DFT results

Calculations on Be_Al in Al2Ta3C (space group P4132) (6.25% Be) with TM yield a calculated gap between filled and empty levels of 0.000 eV.
With DFT-LDA, we obtain for a neutral H interstitial in NbWMo2Se8 (space group Cm) (24-atom cell, from the pure elements) (remark: doubtful: it includes the strain energy of another functional's geometry) a formation energy of 0.1 eV.
With HSE, we obtain for the (11-20) surface plane of Ba2H3I (space group P-3m1) (4.4 Å film) an ionization energy of 5.1 eV.
Calculations on the (100) surface plane of AuY5Se4 (space group I4/m) (9.0 Å film) with GGA-PBEsol yield a density of states within about 0.2 eV of the Fermi level of 0.606 states/eV per atom.
With AM05, we obtain for a neutral Cu interstitial in CsIrS2 (space group P63/mmc) (32-atom cell, from the pure elements) (remark: doubtful: it includes the strain energy of another functional's geometry) a formation energy of 2.8 eV.
Calculations on the (100) surface plane of PbFCl-type gadolinium oxychloride (9.7 Å film) with GGA-PBEsol yield an ionization energy of 5.6 eV.
With HSE, we obtain for the (100) surface of CoPtCu (space group I4mm) (4.0 Å film) a work function of 4.6 eV.
Calculations on the (100) surface plane of AlIn2Sb3 (space group Pmmn) (10.0 Å film) with r²SCAN yield a calculated band gap of 0.0 eV.